Simulation summary

| Crystal | Symmetry | Functional | Result |
|---|---|---|---|
| AuSbTe2 | R-3m | r²SCAN+rVV10 | V_zz(Au) 2.10 ×10²¹ V/m²; EFG asymmetry (Au) 0.00; Au quadrupolar coupling magnitude 27.8 MHz; position of the highest-frequency peak in the gold NQR spectrum 13.9 MHz |
| Sn4PtNi3Sr2 | P-4m2 | DFT-r2SCAN | V_zz(Pt) 6.70 ×10²¹ V/m²; EFG asymmetry (Pt) 0.00 |
| Rh6IrPt | P4/mmm | DFT-r2SCAN | V_zz(Ir) -2.30 ×10²¹ V/m²; EFG asymmetry (Ir) 0.00; Ir quadrupolar coupling magnitude 45.3 MHz; position of the highest-frequency peak in the iridium NQR spectrum 22.7 MHz; V_zz(Pt) 0.85 ×10²¹ V/m²; EFG asymmetry (Pt) 0.00 |
| Sn3ScLa12 | P4/mmm | DFT-r2SCAN | V_zz(Sc) -0.41 ×10²¹ V/m²; EFG asymmetry (Sc) 0.00; Sc quadrupolar coupling magnitude 2.19 MHz; position of the highest-frequency peak in the scandium NQR spectrum 0.470 MHz |